Calculated properties

benitoite-type BaSi4O9, neutral silicon-site vacancy (V_Si), 6k position, fractional coordinates 0.45, 0.03, 0.25, Si-rich chemical potentials
functional: r2SCAN
formation energy without structural relaxation: 15.72 eV
net magnetic moment change Δμ: 2 μ_B